Calculated properties

| Compound | Symmetry | Method | Result |
|---|---|---|---|
| tetragonal AgSb₂Y | P4/nmm, tetragonal | DFT (r2SCAN) | density ρ 7.43 g/cc; signed distance to the hull of all other phases (positive above) -5 meV/atom; energy of cohesion 3.72 eV per atom; N(EF) 0.27 per eV per atom |
| monoclinic ordered W₀.₂₅Mo₀.₇₅O₃ | Pm, monoclinic | DFT (r2SCAN) | density ρ 4.99 g/cc; signed distance to the hull of all other phases (positive above) 60 meV/atom; energy of cohesion 5.75 eV per atom; N(EF) 0.06 per eV per atom |
| hexagonal AuGeLu | P6₃mc, hexagonal | DFT (r2SCAN) | density ρ 11.69 g/cc; signed distance to the hull of all other phases (positive above) 52 meV/atom; energy of cohesion 4.65 eV per atom; N(EF) 0.071 per eV per atom |
| hexagonal AlHf₂V₃ | P6₃/mmc, hexagonal | DFT-PBE | density ρ 8.87 g/cc; signed distance to the hull of all other phases (positive above) 15 meV/atom; energy of cohesion 5.54 eV per atom; N(EF) 1.40 per eV per atom |
| orthorhombic Cu₃GaLi₂Si₂ | Amm2, orthorhombic | DFT (r2SCAN) | density ρ 4.66 g/cc; energy of cohesion 3.49 eV per atom; N(EF) 0.23 per eV per atom |
| cubic AsNiTe | P2₁3, cubic | r2SCAN+rVV10 | density ρ 7.80 g/cc; signed distance to the hull of all other phases (positive above) 54 meV/atom; energy of cohesion 3.71 eV per atom; N(EF) 0.47 per eV per atom |
| monoclinic FeNiO₆Pr₂ | P2₁/c, monoclinic | r2SCAN+U | density ρ 6.98 g/cc; signed distance to the hull of all other phases (positive above) 11 meV/atom; N(EF) 0.12 per eV per atom |
| rhombohedral ClCrSe | R3m, rhombohedral | DFT (r2SCAN) | density ρ 4.19 g/cc; signed distance to the hull of all other phases (positive above) 11 meV/atom; energy of cohesion 3.59 eV per atom |